Calculated properties

Compound & Case & Theory & Remark & net Bader charge of the carbon atom under attack [e] & Bader charge of the double bond's other C [e] \\
\hline
hydrogenated amorphous carbon (a-C:H) with 36% H (modelled as C96H54) & reaction C=C + H2O → C(OH)-CH of one molecule with one C=C bond, at one 1.35 Å bond picked for a low transition state, with the attacked C bonded to 3 C, and the double bond's other C to 3 C at angles of 109° and 115° to the bond, before the molecule comes & r2SCAN+rVV10 & the glass is a bond-switching model & 0.01 & -0.12 \\